We ran rSCAN on monoclinic antimony trioxide (P21/c, No. 14) and found that its calculated bandgap energy is 2.86 eV. Measurements on Sb2O3 (senarmontite, Fd-3m) find a band gap of 4.2 eV.

We ran r2SCAN on trigonal TiAlN2 (11-20) (P3m1, No. 156) (thickness t = 6.3 Å) and found that its calculated bandgap energy is 0.67 eV.

When rhombohedral MgScAlO4 (R3m, No. 160) is calculated with PBE+D2, the calculated bandgap energy is 4.24 eV.

We ran HSE06 on cubic Na3SI (Pm-3m, No. 221) and found that its calculated bandgap energy is 3.49 eV.